{"compound": "Z-phase NbCrN", "system": "+2% [001] uniaxial strain, lateral dimensions fixed", "method": "DFT-PBEsol", "DOS near EF (about ±0.2 eV) [states/eV per atom]": 0.368, "energy relative to the unstrained structure [meV per atom]": 6.816, "uniaxial normal stress (compression negative) [GPa]": 9.745}
{"compound": "Zn2ZrTi", "space_group": "P4mm", "system": "on the lattice of Mg2ZrTi", "method": "DFT-PBEsol", "DOS near EF (about ±0.2 eV) [states/eV per atom]": 0.795, "Fermi velocity averaged over the Fermi surface [10⁵ m/s]": 3.499, "Drude ħω_p (rms average over x, y and z) [eV]": 4.372, "free-carrier plasma energy in the ab plane [eV]": 4.627, "Drude plasma frequency for light polarized along c [eV]": 3.811, "orientation-averaged ρλ product [10⁻¹⁶ Ω m²]": 13.18}
{"compound": "AsTe3", "space_group": "P4/mmm", "method": "N12", "DOS near EF (about ±0.2 eV) [states/eV per atom]": 0.528, "Fermi velocity averaged over the Fermi surface [10⁵ m/s]": 12.58}
{"compound": "BaMn2SbAs", "space_group": "I4mm", "method": "DFT-HSE06", "remark": "not the ground state; doubtful: it relaxed to a cell whose proportions differ from the given one's by over 8%", "DOS near EF (about ±0.2 eV) [states/eV per atom]": 0.134, "spin polarization around the Fermi energy [%]": -9.51, "largest single-site spin moment (m_max) [Bohr magnetons]": 4.566}
{"compound": "Si3C", "space_group": "C2/m", "system": "+1.5% (001) biaxial strain", "method": "GFN1-xTB (tight binding)", "DOS near EF (about ±0.2 eV) [states/eV per atom]": 0.324, "energy relative to the unstrained structure [meV per atom]": 3.903, "direction-averaged in-plane stress σip (positive for tension) [GPa]": 2.576}
{"compound": "ZrMoSe3Te", "space_group": "P3m1", "method": "r²SCAN+rVV10", "DOS near EF (about ±0.2 eV) [states/eV per atom]": 0.331}
{"compound": "Y2GaSi2", "space_group": "P4/mbm", "method": "DFT (LDA)", "remark": "doubtful: the k-mesh, or the interpolation on it, may be too coarse", "DOS near EF (about ±0.2 eV) [states/eV per atom]": 0.345}
{"compound": "NiGaP", "space_group": "F-43m", "method": "DFT-PBEsol", "DOS near EF (about ±0.2 eV) [states/eV per atom]": 0.298, "Fermi velocity averaged over the Fermi surface [10⁵ m/s]": 6.343, "arithmetic mean of the Voigt and Reuss shear moduli [GPa]": 32.22, "E_Hill [GPa]": 89.74, "second-order elastic constant C11 [GPa]": 166.5, "second-order elastic constant C12 [GPa]": 125.2}
{"compound": "Zr2Zn", "space_group": "I4/mmm", "method": "optB86b-vdW", "DOS near EF (about ±0.2 eV) [states/eV per atom]": 1.094, "Fermi velocity averaged over the Fermi surface [10⁵ m/s]": 3.281}
{"compound": "NbMn4Cd", "space_group": "F-43m", "method": "rSCAN", "DOS near EF (about ±0.2 eV) [states/eV per atom]": 0.509, "spin polarization around the Fermi energy [%]": 5.20, "largest single-site spin moment (m_max) [Bohr magnetons]": 3.707}
{"compound": "Ga2Al2AsSb3", "space_group": "P3m1", "system": "-1% (11-20) biaxial strain", "method": "DFT-r2SCAN", "DOS near EF (about ±0.2 eV) [states/eV per atom]": 0.024, "energy relative to the unstrained structure [meV per atom]": 2.141, "direction-averaged in-plane stress σip (positive for tension) [GPa]": -1.250}
{"compound": "Y2CrN", "space_group": "R-3m", "system": "-1.5% (0001) biaxial strain", "method": "DFT-PBEsol", "DOS near EF (about ±0.2 eV) [states/eV per atom]": 0.800, "Fermi velocity averaged over the Fermi surface [10⁵ m/s]": 2.536, "spin polarization around the Fermi energy [%]": 7.18, "largest single-site spin moment (m_max) [Bohr magnetons]": 3.583, "energy relative to the unstrained structure [meV per atom]": 4.699, "direction-averaged in-plane stress σip (positive for tension) [GPa]": -2.652}